{"formula": "trigonal As1 Cl6 Mg1 Tl1", "sg": "P312", "case": "in the unit cell of MgTlSbCl6", "xc": "DFT (r2SCAN)", "softest optical mode frequency at q = 0 (negative if unstable) [1/cm]": 19.59}
{"formula": "tetragonal Se3 Sr2", "sg": "I41md", "case": "P = 4 GPa", "xc": "DFT-PBEsol", "remark": "doubtful: the gap is so narrow that the bands may be crossed or inverted", "theoretical direct band gap [eV]": 0.061}
{"formula": "tetragonal Au1 Cu2 Zn1", "sg": "I4/mmm", "xc": "DFT (r2SCAN)", "theoretical electronic band gap [eV]": 0.00}
{"formula": "tetragonal Fe2 Pd1 Pt1", "sg": "P4/mmm", "case": "ε_biax = +2.4% in the (001) plane", "xc": "hybrid DFT (HSE06)", "theoretical electronic band gap [eV]": 0.00}